DFT results

Si (Fd-3m) with Ga on 0.781% of the Si sites (3.9×10²⁰ cm⁻³), periodic array of neutral dopants, at the undoped r2SCAN lattice, no spin-orbit coupling
functional: r2SCAN meta-GGA
remark: the same calculation in HSE06 missed its lab check
calculated bandgap shift upon doping, measured between the host-like band edges: -0.055 eV

Si (Fd-3m) with Sb on 0.463% of the Si sites (2.3×10²⁰ cm⁻³), periodic array of neutral dopants, at the undoped r2SCAN lattice, no spin-orbit coupling
functional: TASK on r2SCAN geometries
remark: the same calculation in HSE06 missed its lab check
calculated bandgap shift upon doping, measured between the host-like band edges: -0.015 eV

Si3Ge (P-4m2) with N on 6.25% of the Ge sites (7.5×10²⁰ cm⁻³), ordered alloy, periodic array of neutral dopants, at the undoped r2SCAN lattice, site symmetry m, no spin-orbit coupling
functional: HSE06 on r2SCAN geometries
remark: not checked against measurements; another form is close in energy, and other methods may prefer it; other states lie between the host-like edges
calculated bandgap shift upon doping, measured between the host-like band edges: 0.039 eV
calculated occupied–unoccupied gap of the doped cell on the sampled k-grid: 0.676 eV

F-43m SiGe with [Al_Ge] = 1.5×10²¹ cm⁻³ (6.25% of Ge sites), ordered alloy supercell, periodic charge-neutral doping, pristine r2SCAN lattice constants, SOC not included
functional: TASK on r2SCAN geometries
remark: the same calculation in HSE06 missed its lab check
calculated bandgap shift upon doping, measured between the host-like band edges: -0.094 eV